Simulation summary

tetragonal NbVSn intermetallic (I4mm) / r²SCAN / unscreened plasma energy of free electrons: 3.24 eV / lowest plasmon: 18.12 eV / sunlight absorbed by an opaque piece: 44 % / daylight through a 10 nm film: 17 % / width of hyperbolic range: 0.00 eV / mean interband ε2 from 800 to 2500 nm: 33
trigonal cesium rubidium mercury chloride Cs₃RbHg₂Cl₈ (P-3m1) / r2SCAN+rVV10 / mean Bader charge (Cs): 0.89 e / mean Bader charge (Rb): 0.84 e / mean Bader charge (Hg): 0.88 e / mean Bader charge (Cl): -0.66 e
hexagonal barium monotelluride (P6₃/mmc) / r2SCAN+rVV10 / calculated least direct gap: 2.10 eV / calculated band gap with spin-orbit coupling: 1.78 eV
orthorhombic strontium palladium phosphide SrPd₂P (Pnma) / r²SCAN / formation energy: -0.8 eV/atom
orthorhombic AgInGa₆ intermetallic (Pmm2) / r²SCAN / mean Bader charge (Ag): -0.18 e / mean Bader charge (In): 0.20 e / mean Bader charge (Ga): 0.00 e
tetragonal SrPt₂GaAl intermetallic (I-4m2) / r²SCAN / shear modulus: 29.4 GPa / Young's modulus: 80.2 GPa / Poisson ratio: 0.37 / density: 9.58 g/cm³ / hydrostatic bulk modulus: 99.2 GPa / universal anisotropy index: 0.38
LaPuPd2As2O2 (P4mm) / r²SCAN / net magnetic moment: 0.0 μB/atom
KNpCl6 (R-3) / r2SCAN+rVV10 / band centre from the valence band top (filled shells, Cl 3p): -2.03 eV